DFT results

Within r2SCAN meta-GGA, Pt3Zn8 (C2/m) is found to have a 5d orbital population per Pt atom (occupied states) of 9.4, a mean energy of the filled platinum 5d states measured from the Fermi level of -3.64 eV, a 3d orbital population per Zn atom (occupied states) of 10 and a mean energy of the filled zinc 3d states measured from the Fermi level of -7.71 eV.

BaMn2Se3 (Cmcm) was studied in HSE06 hybrid DFT, where its calculated E_g (direct) equals 2.15 eV.

C10H16Cu3N10Zn (P-1) was studied in r²SCAN+rVV10, where its m*_DOS (electrons) equals 8.0 m_0, its effective density of states for electrons at T = 300 K equals 5.6e+20 per cm³, its energy separation to the next conduction band of the same spin equals 0.35 eV, its energy offset to the CBM of the other spin channel equals 1.27 eV, its hole mass equals 41 m_0 and its density-of-states mass m_d* for holes equals 8.0 m_0.

Within r2SCAN meta-GGA, C2FeY (Amm2) is found to have a largest sphere-integrated spin magnetic moment of 1.80 Bohr magnetons.

MnNbTe5 (Cmcm) was studied in r²SCAN+rVV10, where its magnetic moment equals 0.00 μB per atom.

Within r2SCAN meta-GGA, La3Cu4Si4 (Immm) is found to have an electronic DOS at the Fermi energy of 0.29 per eV per atom.

Sr4AsSe2Cl (I4/mmm) was studied in r²SCAN+rVV10 shifted to the HSE06 gap, where its n_∞ equals 2.28, its optical permittivity ε_opt equals 5.22, its index of refraction at 589 nm equals 2.59, its birefringence Δn at long wavelengths equals 0.041, its birefringence Δn at 589 nm equals 0.101 and its photon energy at which the direct absorption coefficient reaches 1 μm⁻¹ equals 1.96 eV.

CoDyGa (Pnma) was studied in r2SCAN meta-GGA, where its resistivity × MFP, worst axis equals 35.4 ×10⁻¹⁶ Ω m².

Within r2SCAN meta-GGA, AlRuTh (Pnma) is found to have a 450 nm reflectance of 57 %, a 550 nm reflectance of 56 %, a 633 nm reflectance of 58 % and a 650 nm reflectance of 59 %.

C18H14N2O3S (P-1) was studied in r²SCAN+rVV10 shifted to the HSE06 gap, where its n (λ = 589 nm, E at 30° to a) equals 1.77, its index of refraction at 589 nm along a principal axis tilted 18° from b equals 2.01 and its refractive index n for 589 nm light polarised at 39° to the c axis equals 2.32.

HfNiO6Pt (P4_2nm) was studied in r²SCAN+U, where its V_zz(Ni) equals -2.71 ×10²¹ V/m², its EFG asymmetry parameter η at the Ni site equals 0.19, its Ni quadrupolar coupling magnitude equals 10.6 MHz, its highest ν_NQR(Ni) equals 5.34 MHz, its V_zz(Hf) equals 16.5 ×10²¹ V/m² and its EFG asymmetry parameter η at the Hf site equals 0.31.

Bi2OSc4 (I4/mmm) was studied in r2SCAN meta-GGA, where its volume per atom equals 21.1 A^3/atom.

Within r2SCAN meta-GGA, MoV6 (C2/m) is found to have a partial DOS of V 3d states at E_F per eV and V atom of 1.18 and a partial DOS of Mo 4d states at E_F per eV and Mo atom of 0.42.

Within r2SCAN meta-GGA, La3Mg2Sc (Cmmm) is found to have a magnetic moment on the scandium atom of 0.10 Bohr magnetons.

Within r2SCAN meta-GGA, Y6Zn23C (Fm-3m) is found to have a volume per atom of 16.4 A^3/atom.

Within r²SCAN+rVV10, Ag2(NH3)4SO4 (P-421c) is found to have a mean atoms-in-molecules (AIM) basin volume for Ag of 25.3 Å^3, a mean atoms-in-molecules (AIM) basin volume for O of 16.1 Å^3, a mean atoms-in-molecules (AIM) basin volume for N of 15.9 Å^3, a mean atoms-in-molecules (AIM) basin volume for H of 2.9 Å^3 and a mean atoms-in-molecules (AIM) basin volume for S of 3.7 Å^3.

CaLaN3Pu (P2_1/m) was studied in r2SCAN meta-GGA, where its volume per atom equals 16.3 A^3/atom.

Ca2Ga2In (C2/m) was studied in r2SCAN meta-GGA, where its E_f equals -0.55 eV/atom.

AlBa2In3Zn4 (P-4m2) was studied in r2SCAN meta-GGA, where its minimum Zn–Al interatomic distance equals 2.75 Å, its minimum Zn–In interatomic distance equals 2.75 Å and its minimum Ba–In interatomic distance equals 3.56 Å.

AgCe2CsSe4 (Cmcm) was studied in r²SCAN+rVV10, where its Ce 4f-band center vs. VBM (occupied states) equals -0.21 eV, its 4p orbital population per Se atom (occupied states) equals 4.7 and its Se 4p-band center vs. VBM (occupied states) equals -2.69 eV.

The Mössbauer signal from 155Gd nuclei in F6GdRb3 (C2) was studied in r2SCAN meta-GGA, where its gadolinium isomer shift δ_IS (rel. to source in SmPd3 matrix) equals 0.55 mm/s, its Gd quadrupole coupling constant equals -1.67 mm/s, its V_zz(Gd) equals -3.80 ×10²¹ V/m² and its EFG asymmetry parameter η at the Gd site equals 0.30.

Within r²SCAN+rVV10, rhombohedral GST427 is found to have an effective hole mass parallel to the ab plane of 0.052 m_0 and a hole effective mass along the c axis of 1.3 m_0.

Bi3La6SbSe2 (C2/m) was studied in r²SCAN+rVV10, where its elastic stiffness constant C11 equals 102 GPa, its elastic stiffness constant C12 equals 31.5 GPa, its elastic stiffness constant C13 equals 46.1 GPa, its elastic stiffness constant C22 equals 102 GPa, its elastic stiffness constant C23 equals 46.2 GPa and its elastic stiffness constant C33 equals 86.2 GPa.

Within r2SCAN meta-GGA, Ga2MoTi3 (P4/mmm) is found to have a minimum Ti–Mo interatomic distance of 2.70 Å and a minimum Ti–Ga interatomic distance of 2.72 Å.